Calculated properties

O_i near the a-La2O3/a-SiO2 interface, 3.3 Å deep in the a-La2O3 layer measured from interface 1, with bonds to 3 La and 1 O when charged 0, and to 4 La when charged -2 by hybrid DFT (HSE06) (remark: one site in one model) -> net spin magnetic moment in charge state 0 0.00 Bohr magnetons, closest-neighbor bond length of the O atom, to another O, charge state 0 1.454 angstrom, partial charge of the oxygen atom from intrinsic atomic orbitals, charge state 0 -0.45 e
InGaZnO4 (R3m) with Ta on 11.1% of the Ga sites (1.4×10²¹ cm⁻³), crystal with Ga and Zn in separate layers, periodic array of neutral dopants, at the undoped r2SCAN lattice, site symmetry m, no spin-orbit coupling by DFT (r2SCAN) (remark: not checked against measurements; another form is close in energy, and other methods may prefer it) -> Ta d second-lowest conduction-band level, mean energy relative to the valence band maximum 4.31 eV, E_min − E_VBM of the second-lowest Ta d level in the conduction band 3.98 eV, E_top of the second-lowest Ta d conduction-band level − E_VBM 4.70 eV, occupation of the second-lowest conduction-band Ta d level 0.0 %, Ta character of the second-lowest Ta d resonance in the conduction band 58 %
gaseous PdCp(NH2), name: amido(cyclopentadienyl)palladium by binary-encounter-Bethe (BEB) theory on G0W0 levels//ωB97X-D3(BJ) (remark: not checked against measurements) -> rate coefficient for ionization by electron impact (Maxwell–Boltzmann distribution, k_BT_e = 2 eV) 1.2e-15 m³/s, rate coefficient for ionization by electron impact (Maxwell–Boltzmann distribution, k_BT_e = 3 eV) 7.5e-15 m³/s, rate coefficient for ionization by electron impact (Maxwell–Boltzmann distribution, k_BT_e = 5 eV) 3.9e-14 m³/s, rate coefficient for ionization by electron impact (Maxwell–Boltzmann distribution, k_BT_e = 10 eV) 1.7e-13 m³/s
low-cristobalite SiO2(101) functionalized with 2.4 Me3SiO and 2.4 OH per square nanometre, one impact of a neutral 25 eV Ar atom, incident along the normal, on a line that passes 1.79 Å from H 0.4 Å above the top and 1.19 Å from H 0.1 Å below the top, slab at 0 K, depths below the host's highest atom, negative above it by r2SCAN molecular dynamics (remark: one trajectory, not a mean) -> instantaneous separation r between the projectile and its nearest neighbour at 1.2 fs 3.00 angstrom, instantaneous separation r between the projectile and its nearest neighbour at 7.1 fs 2.64 angstrom, instantaneous separation r between the projectile and its nearest neighbour at 13 fs 2.23 angstrom, instantaneous separation r between the projectile and its nearest neighbour at 19 fs 1.87 angstrom, instantaneous separation r between the projectile and its nearest neighbour at 25.1 fs 1.86 angstrom, instantaneous separation r between the projectile and its nearest neighbour at 31.5 fs 2.11 angstrom
gaseous NbCl4(NHtBu), name: (tert-butylamido)tetrachloroniobium by ωB97M-V//ωB97X-D3(BJ) (remark: not checked against measurements; the ion is at best metastable) -> first adiabatic ionization energy 8.64 eV
beta-gallium oxide [C2/m, monoclinic], Pd substituting for Ga (Pd(Ga)), charge 0, spin 1/2, on the Ga site with 6 O at a mean 2.00 Å, about C1 symmetry, nucleus: O with 3 Ga at 1.85 to 2.02 Å and 1 Pd at 2.23 Å, 2.23 Å from the atom with the most spin by hybrid DFT (HSE06) -> principal component of A(¹⁷O) with the smallest absolute value -53.4 MHz, ¹⁷O principal hyperfine coupling constant (middle by magnitude) -53.5 MHz, largest-magnitude principal value of the ¹⁷O hyperfine tensor -114 MHz, core spin-polarisation contribution to A_iso(¹⁷O) 16.3 MHz
amorphous In-Ga-Zn-O (In:Ga:Zn = 5:1:6), In atom (bonded to 5 O; 3.86 Å from the defect) at interstitial H (charge +1; as a hydroxyl; nearest metals Zn at 2.4 Å, Ga at 2.6 Å, Zn at 2.6 Å, Zn at 2.7 Å and In at 2.8 Å) by HSE06 on r2SCAN geometries (remark: such values missed their lab check, which had only other elements; a learned potential made the glass) -> C_Q(¹¹⁵In) -273 MHz
GaAs (F-43m) with Hg on 1.56% of the Ga sites (3.4×10²⁰ cm⁻³), periodic array of neutral dopants, at the undoped r2SCAN lattice, no spin-orbit coupling by TASK on r2SCAN geometries (remark: not checked against measurements) -> free-hole-to-acceptor ratio p/NA 1